DFT results

Task: estimate the r²SCAN result for an Al dopant on a Zr site complexed with an O monovacancy in monoclinic ZrO$_2$ in P2$_1$/c (charge +1, on the O site with 3 Zr at 2.05 to 2.16 Å, atom: Al with 5 O at 1.82 to 2.02 Å, part of the defect).
Answer: net Bader charge on Al in the ground state 2.50 e